DFT results

Within DFT-PBEsol, La on C's site in C in Fd-3m (charge +1) (remark: from a small supercell, whose images affect the defect strongly) is found to have a shortest La–C interatomic distance of 1.90 Å, a La–C stretching force constant for the nearest C atom of 23.9 eV/Å², a 2nd to 4th shortest La–C interatomic distance of 2.04 Å and a radial force constant kr between La and each of the 2nd to 4th closest neighbouring C atoms of 21.8 eV/Å². Within DFT-PBEsol, La on Si's site in 3C-SiC in F-43m (neutral, 1 unpaired electron) (remark: from a small supercell, whose images affect the defect strongly) is found to have a shortest La–C interatomic distance of 2.25 Å and a 2nd to 4th shortest La–C interatomic distance of 2.28 Å.